Calculated properties

| crystal | symmetry | case | method | calculated bandgap [eV] | experiment |
|---|---|---|---|---|---|
| NaCrO2 | C2/m | shear strain of +2.25% between the [010] and [001] directions | r2SCAN | 2.59 | - |
| PBr3 | P6_3 | - | GLLB-SC | 4.78 | - |
| CoGaSn | I4mm | - | PBEsol | 0.00 | - |
| vacancy-ordered double perovskite K2TiCl6 | - | - | PBE0 | 4.15 | - |
| Ga4Se3S | P3m1 | -3.6% equibiaxial strain in (0001), other strain components zero | PBE+D3(BJ) | 1.29 | - |
| Ga5InP4As2 | Cm | - | revPBE+D3(BJ) | 0.95 | - |
| Si clathrate VIII | - | - | SCC-DFTB (tight binding) | 2.62 | Si (phase not stated): band gap 1.12 eV (indirect, intrinsic) |
| HfSSe | - | atomically thin sheet, both in-plane lattice constants changed by +1% | HSE06@PBE | 1.78 | - |